## Mn diffusion along the Σ27 (115)[1-10] symmetric tilt grain boundary in fcc Cu
DFT (PBEsol) results
remark: the same calculation in r2SCAN missed its lab check
ΔE_sub of Mn relative to the most stable Mn state there: 0.00 eV
energy of the Mn_Cu–V_Cu pair relative to the most stable Mn state there: 0.97 eV
energy penalty for Mn as an interstitial or interstitialcy relative to its most stable state there: 1.60 eV